Calculated properties

Br atom loss from gas-phase IrCl2Br⁻ to give IrCl2⁻; ωB97M-V//ωB97X-D3(BJ) (remark: not checked against measurements; a ground state's spin is unsure); dissociation energy D_0 2.30 eV
diamond cubic Si (Fd-3m), Ga on Si's site next to interstitial Na, charge 0; r2SCAN meta-GGA (remark: such values missed their lab check; one k-point can split like atoms by about 0.3 eV; the frozen core may make Si's shifts 10 to 20% too large); ΔE<sub>B</sub>(Si 2p) relative to the perfect crystal (initial state, mean of 3 atoms 2.3 Å from the defect centre) -0.27 eV; ΔE<sub>B</sub>(Si 2p) relative to the perfect crystal (initial state, mean of 3 atoms 3.2 Å from the defect centre) 0.20 eV; defect-induced change in the 2p binding energy of one silicon atom 3.6 Å from the center of the defect (initial-state model, relative to the perfect crystal) -0.38 eV; ΔE<sub>B</sub>(Si 2p) relative to the perfect crystal (initial state, mean of 3 atoms 3.7 Å from the defect centre) 0.17 eV; defect-induced change in the 2p binding energy of one silicon atom 4.0 Å from the center of the defect (initial-state model, relative to the perfect crystal) -0.07 eV; ΔE<sub>B</sub>(Si 2p) relative to the perfect crystal (initial state, mean of 3 atoms 4.8 Å from the defect centre) -0.10 eV